antimony triselenide (Sb2Se3), sheet, ε_biax = +4% in plane | PET-MAD-S 1.6 (machine-learned potential) | energy relative to the unstrained cell 9.025 meV/atom | mean in-plane stress, positive in tension 0.443 N/m